DFT results

SevenNet-l3i5 (machine-learned potential) predicts that orthorhombic Ni2Cu3 (Immm) has a bulk modulus of 184 GPa.
r2SCAN predicts that trigonal Sc2MnCo3 (P-3m1) has an average volume per atom of 14 Å3/atom.
HISS gives monoclinic WHf2Se3Te3 (Cm) (at 4 GPa) an average DOS within approximately ±0.2 eV of the Fermi level of 0.321 states/eV per atom.
HSE06+D3 gives monoclinic ordered GaI0.5Br0.5 (C2/m) (-2.4% biaxial strain in the (001) plane) a longest Br–neighbour distance in the first coordination sphere of 2.551 Å and a lattice strain perpendicular to the (001) planes of 3.214 %.
PBEsol predicts that Y2CrPt3Si4 (P-4m2) has an average DOS within approximately ±0.2 eV of the Fermi level of 0.379 states/eV per atom, a spin polarization P close to the Fermi level of 1.04 %, a G_VRH of 63.18 GPa, a Hill-averaged Young's modulus of 167.6 GPa, an elastic modulus C11 of 238.9 GPa and an elastic modulus C12 of 105.2 GPa.
PBEsol predicts that tetragonal MnRhPt6 (I4/mmm) has a net magnetization of 0.0 μB per atom.
r2SCAN predicts that tetragonal MgPtGa (I4mm) has a formation energy of -0.7 eV atom⁻¹.
r2SCAN+D3(BJ) predicts that triclinic Hf3PtSe8 (P1) (-2% biaxial strain in the (001) plane) has a theoretical direct band gap of 0.568 eV.